Simulation summary

tetragonal TaMoN (110) [P4/nmm, No. 129], 10.8 Å thin film / HSE12s / vacuum work function: 3.75 eV
B2 ScZn (110), 14.0 Å thin film / r²SCAN+rVV10 / vacuum work function: 4.00 eV
Fe5Pd7 [C2/m], (100) surface, 6.6 Å film / DFT (r2SCAN) / vacuum work function: 4.41 eV
rhombohedral In₈GaSn₆ (0001) [R3̄, No. 148], 12.7 Å thin film / DFT-PBEsol / vacuum work function: 3.99 eV
orthorhombic Ta₅Au (100) [Cmmm, No. 65], 3.4 Å thin film / MS-B86bl / vacuum work function: 3.71 eV
CuP4 [P21/c], (010) surface, 7.3 Å film / DFT-PBEsol / vacuum work function: 5.09 eV
tetragonal HfAg₃ (100) [P4/nmm, No. 129], 4.8 Å thin film / DFT (r2SCAN) / vacuum work function: 3.90 eV
trigonal Hf₂ZrC₂N (112̄0) [P3m1, No. 156], 4.9 Å thin film / DFT-PBEsol / vacuum work function: 3.50 eV